{"formula": "Ti2FeCoAl8", "sg": "I4/mmm, No. 139", "case": "constrained to the Mn2FeCoAl8 lattice", "xc": "AM05", "density of states within about 0.4 eV of the Fermi energy [states/eV per atom]": 0.504, "spin polarisation in the vicinity of the Fermi level [%]": 7.40, "maximum atom-resolved spin moment [Bohr magnetons]": 0.545}
{"formula": "NiAlH6", "sg": "R-3, No. 148", "xc": "PBEsol", "formation enthalpy [eV per atom]": 0.1}
{"formula": "CrCu3", "sg": "Pm-3m", "xc": "rVV10", "remark": "not the ground state", "magnetic moment [μB per atom]": 1.0}
{"formula": "Mg3ZnCl8", "sg": "C2", "xc": "r²SCAN", "remark": "doubtful: it relaxed to a cell whose proportions differ from the given one's by over 8%", "bulk elastic modulus [GPa]": 7}